crystal & case & theory & remark & E$_{IS}$ relative to neutral DB + H$_{2}$O(g) [eV] \\
\hline
silicon dangling bond backed by two Si and one Ge near the interface of HfO$_{2}$/SiO$_{2}$ on Si$_{0.75}$Ge$_{0.25}$(001) biaxially strained to Si & 0.4 Å into the Si0.75Ge0.25 from interface 1, the upper (001) face of Si0.75Ge0.25 against SiO2, total charge 0, reaction: Si• + H2O → Si-OH + H & DFT-HSE06 & one path at one site in one model; the released atom ends up bonded, not free; the start differs between HSE06 and r2SCAN; not checked against measurements & -0.09 \\